Simulation summary

At the rigid-ion Morse (force field) level, BaSrTi2O6 (Fm-3m) (-3% biaxial strain in the (111) plane) shows a ΔE vs. the undeformed cell of 28.67 meV/atom and a mean biaxial stress (tension positive) of -12.98 GPa.
According to CHGNet 0.3.0 (machine-learned potential), Si2CGe (Cm) (-2% biaxial strain in the (010) plane) (remark: doubtful: it relaxed to a cell whose proportions differ from the given one's by over 8%) has a ΔE vs. the undeformed cell of 8.080 meV/atom and a mean biaxial stress (tension positive) of -4.243 GPa.
According to SevenNet-l3i5 (machine-learned potential), tetragonal Hf2PdH2 (#139) (under biaxial strain of -1.5% in the (001) plane) has a ΔE vs. the undeformed cell of 1.238 meV/atom and a mean biaxial stress (tension positive) of -1.047 GPa.
According to PET-MAD-S 1.6+D3(BJ) (machine-learned potential), anatase TiO2 (#141) (+2% biaxial (001) strain at constant perpendicular cell length) has a ΔE vs. the undeformed cell of 12.90 meV/atom and a mean biaxial stress (tension positive) of 8.698 GPa.
According to CHGNet 0.3.0 (machine-learned potential), cubic ReTe2 (#205) (under biaxial strain of +1.6% in the (110) plane) has a ΔE vs. the undeformed cell of 5.808 meV/atom and a mean biaxial stress (tension positive) of 2.443 GPa.
According to MACE-MPA-0 (machine-learned potential), monoclinic CoNiCu (#5) (under biaxial strain of -3% in the (010) plane) has a ΔE vs. the undeformed cell of 22.88 meV/atom and a mean biaxial stress (tension positive) of -11.12 GPa.
According to MACE-MPA-0 (machine-learned potential), tetragonal Na2SrV4O12 (#125) (uniaxial strain ε = -3% along [110]) has a ΔE vs. the undeformed cell of 2.503 meV/atom and an axial stress under uniaxial loading (tensile positive) of -1.713 GPa.
According to GFN1-xTB (tight binding), rhombohedral Co3NiSi8 (#166) (under biaxial strain of -3% in the (0001) plane) has a ΔE vs. the undeformed cell of 17.64 meV/atom and a mean biaxial stress (tension positive) of -6.523 GPa.
According to PET-OMat-S (machine-learned potential), rhombohedral LaGaO3 (#167) (uniaxial strain ε = -0.75% along [0001]) has a ΔE vs. the undeformed cell of 0.480 meV/atom and an axial stress under uniaxial loading (tensile positive) of -1.725 GPa.
According to SevenNet-l3i5 (machine-learned potential), tetragonal perovskite BaTiO3 (uniaxial strain ε = +1% along [100]) has a ΔE vs. the undeformed cell of 0.729 meV/atom and an axial stress under uniaxial loading (tensile positive) of 1.732 GPa.
According to GFN1-xTB (tight binding), orthorhombic ordered W0.75Mo0.25Se2 (#25) (under biaxial strain of +1% in the (010) plane) has a ΔE vs. the undeformed cell of 2.285 meV/atom and a mean biaxial stress (tension positive) of 1.855 GPa.
At the PBE level, trigonal NbWAl10 (#149) (under biaxial strain of +2% in the (0001) plane) shows a ΔE vs. the undeformed cell of 8.959 meV/atom and a mean biaxial stress (tension positive) of 4.323 GPa.
At the PBEsol level, orthorhombic InGa2Al2Sb5 (#44) (under biaxial strain of +1% in the (100) plane) shows a ΔE vs. the undeformed cell of 1.856 meV/atom and a mean biaxial stress (tension positive) of 1.018 GPa.
According to PET-MAD-S 1.6 (machine-learned potential), hexagonal LaAgZn (#187) (uniaxial strain ε = +2% along [11-20]) has a ΔE vs. the undeformed cell of 1.095 meV/atom and an axial stress under uniaxial loading (tensile positive) of 0.763 GPa.
According to MACE-MPA-0 (machine-learned potential), orthorhombic FePtPdNi (#47) (under biaxial strain of -2.4% in the (001) plane) has a ΔE vs. the undeformed cell of 14.12 meV/atom and a mean biaxial stress (tension positive) of -7.490 GPa.
According to PET-OMAD-S (machine-learned potential), hexagonal close-packed Lu (uniaxial strain ε = -1.5% along [0001]) has a ΔE vs. the undeformed cell of 1.739 meV/atom and an axial stress under uniaxial loading (tensile positive) of -1.367 GPa.
At the PET-OMAD-S (machine-learned potential) level, tetragonal BaPbZr2O6 (#123) (uniaxial strain ε = +0.8% along [001]) shows a ΔE vs. the undeformed cell of 0.754 meV/atom and an axial stress under uniaxial loading (tensile positive) of 2.090 GPa.
According to PET-OMat-S (machine-learned potential), rhombohedral TiOF (#166) (under biaxial strain of +1% in the (0001) plane) has a ΔE vs. the undeformed cell of 0.639 meV/atom and a mean biaxial stress (tension positive) of 1.186 GPa.
At the rigid-ion Morse (force field) level, TiSiO4 (Cmmm) (+1.5% biaxial strain in the (010) plane, other dimensions held) shows a ΔE vs. the undeformed cell of 9.066 meV/atom and a mean biaxial stress (tension positive) of 9.965 GPa.
At the MACE-MPA-0 (machine-learned potential) level, rhombohedral Ga5AlN6 (#146) (uniaxial strain ε = -0.8% along [0001]) shows a ΔE vs. the undeformed cell of 0.765 meV/atom and an axial stress under uniaxial loading (tensile positive) of -2.654 GPa.
At the MACE-MPA-0+D3(BJ) (machine-learned potential) level, monoclinic Ti4N4SO (#8) (applied [100]–[010] shear of +1.5%) shows a ΔE vs. the undeformed cell of 0.166 meV/atom and a shear stress σ_s of 0.214 GPa.
According to CHGNet 0.3.0 (machine-learned potential), trigonal ordered Mg0.5Cd0.5 (#156) (under biaxial strain of +3% in the (0001) plane) has a ΔE vs. the undeformed cell of 4.863 meV/atom and a mean biaxial stress (tension positive) of 1.137 GPa.
According to GFN1-xTB (tight binding), zinc-blende AlP (F-43m) (-2% biaxial strain in the (001) plane) has a ΔE vs. the undeformed cell of 5.756 meV/atom and a mean biaxial stress (tension positive) of -2.208 GPa.
At the SevenNet-l3i5 (machine-learned potential) level, monoclinic Ta3VO10 (#6) (under biaxial strain of +0.8% in the (001) plane) (remark: doubtful: the cells may differ in a second way, such as a distortion that only some of them made, so their differences needn't come from the stated change) shows a ΔE vs. the undeformed cell of 2.145 meV/atom and a mean biaxial stress (tension positive) of 2.259 GPa.